Crystal; Symmetry; Case; Theory; Remark; Result
SiO2; P41212; brittle cleavage parallel to the (001) crystallographic plane, α-cristobalite structure, cut between atomic planes 0.79 Å apart, with O outermost on both sides; r2SCAN meta-GGA; -; "rigid decohesion energy at an opening of 1.4 Å 4.990 J/m^2; rigid decohesion energy at an opening of 1.9 Å 5.636 J/m^2; rigid decohesion energy at an opening of 2.6 Å 5.944 J/m^2; rigid decohesion energy at an opening of 3.6 Å 6.051 J/m^2; decohesion energy for complete rigid separation 6.081 J/m^2"
Ru; P63/mmc; (0001) cleavage through a layer of substitutional Fe on Ru sites, Γ_Fe = 3.95 nm⁻² (1 per 4 primitive 2D cells), cell charge q = 0, cleaved between atomic planes spaced by 2.13 Å; r2SCAN meta-GGA; -; "rigid decohesion energy at an opening of 2.2 Å 5.070 J/m^2; decohesion energy for complete rigid separation 5.571 J/m^2"
Mo2C; Pbcn; cleavage on the (010) plane, ζ-Fe2N-type structure, axes a < c < b, cut between atomic planes 1.54 Å apart, with Mo and C outermost on both sides; r2SCAN meta-GGA; r2SCAN probably overstates the clean faces' magnetism; "rigid decohesion energy at an opening of 0.15 Å 0.202 J/m^2; rigid decohesion energy at an opening of 0.3 Å 0.693 J/m^2; rigid decohesion energy at an opening of 0.45 Å 1.336 J/m^2; rigid decohesion energy at an opening of 0.6 Å 2.042 J/m^2; rigid decohesion energy at an opening of 0.8 Å 2.979 J/m^2; rigid decohesion energy at an opening of 1.05 Å 4.041 J/m^2"